First-principles data

Crystal & Space group & Case & Method & Remark & Surface energy γ [J/m^2] \\
\hline
MgCN2 & Pnma & (010) surface, 4.9 Å film & r2SCAN+rVV10 & - & 1.02 \\
(101)-oriented AgAu₄Mn surface & P4/mmm & 6.3 Å film & MACE-MPA-0 (machine-learned potential) & not the ground state & 1.00 \\
(001)-oriented Sc₂SiSe surface & Cmcm & 3.7 Å film & r2SCAN & - & 1.25 \\
(101)-oriented LaMg₃Ca₂ surface & P4/mmm & 11.1 Å film & LDA & doubtful: it includes the strain energy of another functional's geometry & 0.83 \\